Calculated properties

| Crystal | Symmetry | System | Method | Result |
|---|---|---|---|---|
| C14 HfAl2 | P63/mmc | - | MS2 | D(E) averaged from about 0.4 eV below to about 0.4 eV above EF 0.344 states/eV per atom |
| W2MoGeSi5 | Cm | neutral Ge-on-Si antisite (next to 1 Mo, 5 Si and 4 W), 27-atom cell, from the pure elements | PET-OMat-S (machine-learned potential) | energy of formation 0.7 eV |